Simulation summary

According to r2SCAN, tetragonal Sc₄Ag₃Zn₃(1 1 0) in P4/mmm, tetragonal has a γ_surf of 1.30 J/m^2. At the PBEsol level, hexagonal TaNi₂Be(213̄0) in P6₃/mmc, hexagonal (no spin) shows a γ_surf of 2.86 J/m^2. According to r2SCAN, CrB-type TaB(1 1 1) has a γ_surf of 3.31 J/m^2. At the r2SCAN level, monoclinic Bi₂Sn₂O₇(2 0 1) in Cc, monoclinic (remark: may be polar) shows a γ_surf of 1.15 J/m^2. According to r2SCAN+U, the (10-1) surface of CuAl3O6 in C2 has a γ_surf of 1.65 J/m^2. At the r2SCAN+U level, monoclinic MgMnMo₂O₈(1 1 2̄) in C2/m, monoclinic shows a γ_surf of 0.51 J/m^2. According to r2SCAN, orthorhombic IrSn₂(2 0 1) in Cmce, orthorhombic has a γ_surf of 1.05 J/m^2. At the r2SCAN+rVV10 level, the (210) surface of IrTe2 in Pa-3 shows a γ_surf of 0.76 J/m^2. At the r2SCAN level, ω-Hf(101̄1) shows a γ_surf of 2.01 J/m^2. At the r2SCAN+rVV10 level, the (102) surface of CdGaAlSe4 in I-4 shows a γ_surf of 0.67 J/m^2. According to r2SCAN, the (001) surface of PdPtBi2Sb2 in P21 has a γ_surf of 0.63 J/m^2. According to r2SCAN+rVV10, tetragonal NaTl₄In₅Se₁₀(1 0 0) in I4/m, tetragonal has a γ_surf of 0.33 J/m^2.